Calculated properties

B3LYP predicts that Cd2 Mn3 O8 (P63mc) has a computed widest gap near the Fermi level of 2.608 eV, a computed gap between filled and empty levels of 2.608 eV and a largest spin moment on one atom of 2.935 μB. DFT (PBE) predicts that a neutral missing N atom (site 2 of 4) in alpha-Si3N4 (28-site supercell, μ_N at the N-rich limit) (remark: doubtful) has a defect formation energy of 5.47 eV. DFT-LDA gives an ordered Sc0.5In0.5N(11-20) slab (R-3m) (film thickness 8.2 Å) an electron affinity of 4.01 eV. DFT (PBEsol) gives IrCo6 (C2/m) a net moment of 1.35 μB/atom. MACE-MPA-0+D3(BJ) (machine-learned potential) predicts that Hg2 Mg5 S4 Te4 Zn1 (P1) has a shear modulus (Hill average) of 11.08 GPa, a Young's modulus (Hill average) of 30.42 GPa, a highest zone-centre vibration of the computed cell of 339.4 cm⁻¹, an energy of mixing from HgZn3S2Te2 and HgMg3S2Te2 in the Cm structure of 14.70 meV/atom, a Poisson's ratio (Hill average) of 0.373 and a longitudinal speed of sound in a polycrystal of 3.443 km/s. hybrid DFT (HSE06) predicts that Ba1 O4 Ru1 Sr1 (I4mm) has a computed band gap of 0.00 eV. DFT (r2SCAN) gives a neutral missing Co atom in Co3 O8 Zn2 (P63mc) (periodic cell with 26 atoms) a mean outward shift of the defect site's first shell of neighbours of 0.164 Å and a largest shift of a host atom of 0.278 Å. DFT (PBEsol) gives a 2D form of ordered InTe0.5S0.5 (remark: doubtful: it includes the strain energy of another functional's geometry) an energy of mixing from InS and InTe as such sheets of 5.409 meV/atom.